Within DFT-LDA, Ni2Al in P-3m1 (+2% biaxial strain in the (11-20) plane) is found to have an out-of-plane strain ε⊥ for the (11-20) orientation of -1.464 %.
MgGa3 in Pm-3m was studied in GGA-PBEsol, where its lowest zone-center optical phonon frequency (negative if imaginary) equals 98.68 1/cm.
rock-salt scandium monosulfide in Fm-3m was studied in DFT-LDA (remark: without LO-TO splitting), where its highest-frequency Γ mode without LO–TO splitting equals 342 1/cm.
Within GGA-PBEsol, Bi2FeGaO6 in R3 (remark: doubtful) is found to have a hole effective mass mh* harmonically averaged over directions of 2.118 m_e.
Sc2Ge2Te5 in P-3m1 was studied in PBEsol0, where its calculated direct gap Eg,dir equals 1.697 eV.
InHF2 in P4/mmm was studied in HSE06@PBE, where its calculated direct gap Eg,dir equals 3.727 eV.
A sheet of PdTa2S3Se3 (+4.8% uniaxial strain in its plane, at right angles to a shortest lattice vector) was studied in GGA-PBE, where its E_vac − EF equals 5.32 eV.
Na4GeO3 in Cc was studied in MACE-MPA-0 (machine-learned potential), where its bulk modulus K equals 40 GPa.
LuZrPt4 in F-43m was studied in GGA-PBEsol, where its calculated VBM–CBM gap equals 0.00 eV.
LiNd2AgSb4 in P-4m2 was studied in GGA-PBE, where its ρ equals 7.185 g/cc, its mean distance to the closest neighbouring atom equals 3.013 Å, its lattice parameter a equals 4.393 Å, its c-axis lattice parameter equals 10.66 Å and its average nearest-neighbor distance at the 8-coordinate Sb site equals 3.143 Å.
SiGe in P63/mmc was studied in AM05, where its formation energy from the elements equals 0.27 eV per atom.
LaScSi2O7 in C2 (+2.4% biaxial strain in the (010) plane, other dimensions held) was studied in r2SCAN meta-GGA, where its mean distance to the closest neighbouring atom equals 1.754 Å, its shortest bond length from O to its first coordination sphere equals 1.631 Å and its d_max from O to its first coordination shell equals 1.689 Å.